Simulation summary

We ran rev-vdW-DF2 on monoclinic BiSbSTeSe (space group Cm) and found that its orientationally averaged effective hole mass (harmonic average) is 0.282 mₑ and its mixing enthalpy with respect to Cm BiSbSTe₂ and Cm BiSbSSe₂ is 11.36 meV atom⁻¹. We ran LDA on a free-standing 2D crystal of monoclinic CoCl₃ (space group C2/m) (1L) and found that its orientationally averaged effective hole mass (harmonic average) is 2.935 mₑ. We ran PBEsol on tetragonal Ca₄PbO₅ (space group I4) (remark: doubtful) and found that its orientationally averaged effective hole mass (harmonic average) is 0.465 mₑ. When monoclinic ordered Hf₁.₇₅Ti₁.₂₅N₄ (space group Pm) is calculated with PBEsol, the orientationally averaged effective hole mass (harmonic average) is 0.806 mₑ and the ω_max(Γ) of the simulation cell is 800.7 1/cm. When Rb4AuBr2Cl (space group P2/m) is calculated with LDA (remark: doubtful), the orientationally averaged effective hole mass (harmonic average) is 1.532 mₑ. We ran mBJ on rhombohedral Rh₄P₄SeS₃ (space group R3) and found that its orientationally averaged effective hole mass (harmonic average) is 0.530 mₑ and its median optical excitation energy is 3.853 eV. When monoclinic Zn₂ZrTiSn₂O₁₀ (space group Cm) is calculated with r2SCAN (remark: doubtful), the orientationally averaged effective hole mass (harmonic average) is 2.393 mₑ. When monoclinic K₂SnSeTe (space group P2₁/m) is calculated with HSE06, the orientationally averaged effective hole mass (harmonic average) is 0.418 mₑ. When monoclinic Bi₂OS₂ (space group C2/m) is calculated with HISS+SOC (remark: doubtful), the orientationally averaged effective hole mass (harmonic average) is 0.760 mₑ. We ran MS1 on monoclinic Ca₃In₂As₄ (space group C2/m) and found that its orientationally averaged effective hole mass (harmonic average) is 0.277 mₑ. We ran r2SCAN on La2ZnPtO6 (space group R-3) and found that its orientationally averaged effective hole mass (harmonic average) is 1.929 mₑ. When MgPb7Se4S4 (space group Cm) is calculated with r2SCAN, the orientationally averaged effective hole mass (harmonic average) is 0.275 mₑ and the mixing enthalpy with respect to C2/m MgPb₇Se₈ and C2/m MgPb₇S₈ is 6.938 meV atom⁻¹. When orthorhombic Cu₂SiSeTe₂ (space group Cmc2₁) is calculated with r2SCAN, the orientationally averaged effective hole mass (harmonic average) is 0.520 mₑ. We ran r2SCAN+D3(BJ) on a free-standing 2D crystal of rhombohedral ZrBrCl (space group R3m) (1L) and found that its orientationally averaged effective hole mass (harmonic average) is 0.451 mₑ. When rhombohedral Pb₂MgN₆Ge₆O₆ (space group R3̄) is calculated with r2SCAN, the orientationally averaged effective hole mass (harmonic average) is 3.405 mₑ. We ran PBEsol on CsKNa2Te2 (space group P21/m) and found that its orientationally averaged effective hole mass (harmonic average) is 0.953 mₑ. We ran SCAN on orthorhombic NaLi₂Lu₃Rh₃Sb₃ (space group Imm2) and found that its orientationally averaged effective hole mass (harmonic average) is 0.218 mₑ. We ran optPBE-vdW on orthorhombic BaMgBi₂O₅ (space group Immm) and found that its orientationally averaged effective hole mass (harmonic average) is 0.868 mₑ. When monoclinic Pb₃CdSSe₃ (space group Cm) is calculated with LDA, the orientationally averaged effective hole mass (harmonic average) is 0.242 mₑ. We ran r2SCAN on rhombohedral SnGe₄SSe₄ (space group R3m) and found that its orientationally averaged effective hole mass (harmonic average) is 0.320 mₑ. When cubic Mg₂NbIr (space group F4̄3m) is calculated with N12, the orientationally averaged effective hole mass (harmonic average) is 0.539 mₑ. We ran MS-PBEl on triclinic Be₄Si₄SbNAs₆ (space group P1) (remark: doubtful: the gap is so narrow that the bands may be inverted) and found that its orientationally averaged effective hole mass (harmonic average) is 0.253 mₑ. When monoclinic Cs₂ZnSnTeSe₃ (space group Cm) is calculated with GAM, the orientationally averaged effective hole mass (harmonic average) is 0.683 mₑ and the mixing enthalpy with respect to I4̄2m Cs₂ZnSnTe₄ and I4̄2m Cs₂ZnSnSe₄ is 8.184 meV atom⁻¹. When a free-standing 2D crystal of monoclinic ScSbS₃ (space group P2₁/m) (2-layer) is calculated with r2SCAN+D3(BJ), the orientationally averaged effective hole mass (harmonic average) is 0.679 mₑ. We ran GFN1-xTB (tight binding) on orthorhombic Cu₂CdI₄ (space group Fmm2) and found that its orientationally averaged effective hole mass (harmonic average) is 0.856 mₑ. When orthorhombic Al₂Se₃ (space group Cmc2₁) is calculated with r2SCAN+rVV10, the orientationally averaged effective hole mass (harmonic average) is 0.729 mₑ. When AlAsO4 (space group P21) is calculated with AM05 (remark: doubtful), the orientationally averaged effective hole mass (harmonic average) is 3.382 mₑ. When triclinic Hg₂Zn₃CdS₂Se₄ (space group P1) is calculated with r2SCAN, the orientationally averaged effective hole mass (harmonic average) is 0.229 mₑ, the modulus of rigidity (Hill average) is 21.62 GPa, the polycrystalline Young's modulus (Hill) is 57.94 GPa, the mixing enthalpy with respect to Cm HgZn₂SSe₂ and Cm HgCd₂SSe₂ is 2.474 meV atom⁻¹, the Poisson's ratio (Voigt–Reuss–Hill average) is 0.340 and the longitudinal sound velocity vl (polycrystalline) is 3.815 km s⁻¹. We ran BEEF-vdW on triclinic MgLiCuSiSTe₃ (space group P1) (remark: doubtful) and found that its orientationally averaged effective hole mass (harmonic average) is 0.487 mₑ. We ran rVV10 on a sheet of Sb6S4Se2Te3 (space group Cm) (2 layers) (remark: doubtful) and found that its orientationally averaged effective hole mass (harmonic average) is 0.508 mₑ. We ran r2SCAN on orthorhombic RbAlS₂ (space group Ama2) (remark: doubtful) and found that its orientationally averaged effective hole mass (harmonic average) is 2.490 mₑ. When orthorhombic ordered Ga₀.₄Al₀.₆N (space group Imm2) is calculated with MS2 (remark: doubtful), the orientationally averaged effective hole mass (harmonic average) is 0.854 mₑ.